When F on C's site next to vanadium (V, which isn't a vacancy) on Si's site in 4H-SiC in P63mc (4H polytype, charge -1, spin 3/2, on the hexagonal site of Si and the quasi-cubic site of C, about Cs symmetry, nucleus: Si with 4 C at 1.84 to 1.91 Å, 3.08 Å from the atom with the most spin, mean of 2 alike) is calculated with DFT-HSE06 (remark: the isotropic part lacks core polarization), the principal ²⁹Si hyperfine value (smallest in size) is -12.8 MHz, the principal ²⁹Si hyperfine value (middle in size) is -13.4 MHz and the principal ²⁹Si hyperfine value (largest in size) is -14.3 MHz.